DFT results

crystal & symmetry & case & method & remark & result \\
\hline
TiBr4 adsorbed on bare Ge(100), with buckled dimers (p(2×2)) & - & coverage 0.78 per nm², intact & rev-vdW-DF2//r²SCAN+rVV10 & the same calculation in r2SCAN+rVV10 missed its lab check & ΔE_ads (negative means binding) -1.12 eV \\
hexagonal TaSi2 (tantalum disilicide) & P6222 & V_Ta-V_Si divacancy & RPBE + transition-state theory with r²SCAN vibrations & the same calculation in r2SCAN missed its lab check on diffusion in compounds; a lower path may exist & log10 of the defect diffusion coefficient along the c axis in cm²/s at 300 °C -26.3 \\
the reaction Al(EtCp)Cl2* → Al(EtCp)Cl* + Cl* on Al/Ni-terminated NiAl(110) & - & - & RPBE//rev-vdW-DF2 & this method puts whole depositions too far uphill & energy of reaction with all species adsorbed separately 0.20 eV \\
cubic Y2O3 & Ia-3 & Sb on Y's site, charge +2, on the Y site with 6 O at 2.28 Å, atom: Y with 6 O at 2.21 to 2.43 Å, 3.5 Å from the defect & r2SCAN meta-GGA & - & QTAIM atomic charge of Y in the ground state 2.20 e; change in Y Bader charge relative to the perfect crystal 0.00 e \\
reduced-density amorphous InGaZnO4 (ρ = 5.53 g cm⁻³) & - & O atom (neighbours Zn at 2.00 Å (which has 4 O), Zn at 2.15 Å (3 O), In at 2.15 Å (5 O), In at 2.25 Å (5 O); 2.05 Å from the defect) at an O vacancy holding one H (charge -1; as H on metal; the missing O was bonded to 2 In and 1 Zn; nearest metals In at 2.0 Å, In at 2.1 Å, Zn at 2.7 Å, Zn at 3.5 Å and In at 3.6 Å) & r2SCAN meta-GGA & not checked against measurements; a learned potential made the glass; it may ionize in a larger cell; metals trap two of the electrons, and in HSE06 such forms are almost never as stable as charge +1; without the cell's charged background, about 0.2 eV higher per unit of positive charge; with the core hole its sign may differ & O 1s binding energy shift in the initial-state approximation, relative to the O mean in the pristine film -0.38 eV; O 1s binding energy shift in the initial-state approximation, relative to the same atom without the defect -0.46 eV \\
MoI4/MoSi2(10-11) (hexagonal phase, Si termination) & - & - & RPBE//rev-vdW-DF2 & the same calculation in rev-vdW-DF2 missed its lab check on binding energies; the surface itself rearranges & harmonic ΔG_ads at 200 °C, 10 Pa 0.02 eV; harmonic ΔG_ads at 300 °C, 10 Pa 0.33 eV; harmonic ΔG_ads at 400 °C, 10 Pa 0.63 eV \\
vapor-phase Nb(SiH3)Cl4 splitting into neutral NbCl4 and SiH3 fragments & - & - & ωB97M-V//ωB97X-D3(BJ) & not checked against measurements & BDE at 0 K 1.37 eV \\
gaseous TiCl3(NSi2H6) & - & name: trichloro(disilylamido)titanium & binary-encounter-Bethe (BEB) theory on Hartree-Fock orbitals with an ωB97M-V threshold & not checked against measurements; Hartree-Fock's electronic state may differ from DFT's & total ionisation cross section σ_ion for 100 eV electrons 20.1 Å²; total ionisation cross section σ_ion for 200 eV electrons 15.7 Å²; total ionisation cross section σ_ion for 500 eV electrons 9.11 Å²; total ionisation cross section σ_ion for 1000 eV electrons 5.48 Å² \\